According to r2SCAN, laihunite (Fe3O8Si2) has a maximum magnetic moment on an individual atom of 3.79 Bohr magnetons, a net magnetization of 0.00 T and an E(lowest non-FM order) − E(FM) of -83 meV per magnetic atom.
At the r2SCAN+U level, PbFeGe3O7(OH)2·H2O in P21/m shows a ΔG(*OH) of 0.20 eV, a η_OER of 1.09 V and a free energy change from *OH to *O of 2.32 eV.
According to HSE06, MnO3Zr in R-3, rhombohedral has a volume per atom of 12.3 A^3/atom.
At the r2SCAN level, Ag5Pd4 in I4/mmm, tetragonal shows a volume per atom of 16.1 A^3/atom.
At the r2SCAN+rVV10 level, B2 ScZn shows a shear modulus of elasticity of 52 GPa and a tensile modulus of 130 GPa.
At the r2SCAN+rVV10 level, GdIrMg2 in Cmcm, orthorhombic shows an E_surf for the lowest-energy termination of the most easily formed face of 0.89 J/m^2 and a WF of the most easily formed facet in its most stable termination of 3.18 eV.
At the r2SCAN+D4 level, a (40-1)-oriented surface of As2Se6Te in C2/m, monoclinic shows a work function of 5.03 eV.
At the r2SCAN+rVV10 level, a (101)-oriented surface of As3Cd2PSi2 in C2, monoclinic shows a specific surface energy of 0.82 J/m^2.
According to HSEsol, Ti3GeO8 in C222 has a volume per atom of 10.9 A^3/atom.
At the r2SCAN+rVV10 level, the (010) surface of CoIn2 in Fddd shows a specific surface energy of 1.01 J/m^2.
At the r2SCAN level, LaMgNi2Pb2 in P-3m1, trigonal shows a volume per atom of 21.5 A^3/atom.
According to r2SCAN, against HSE06's band edges, Ag at an interstitial site (Ag_i) in beta-CdP2 has a donor level below the CBM of 0.47 eV, an energy of the defect's acceptor level (E_VBM = 0) of 1.94 eV and an energy separation between the deepest defect level and the nearest band edge of 0.47 eV.
According to HSE06, chalcopyrite AgAlS2 has a net magnetization of 0.00 μ_B/atom.
At the r2SCAN level, Rh2SbSr2 in C2/c, monoclinic shows an E_form of -0.68 eV atom⁻¹.
At the r2SCAN level, a (101)-oriented surface of AlGe2Sr3 in Pnma, orthorhombic shows a specific surface energy of 0.53 J/m^2.
According to PBEsol, O4Sc2Sr in Pnma, orthorhombic has a shear modulus of elasticity of 87 GPa and a tensile modulus of 220 GPa.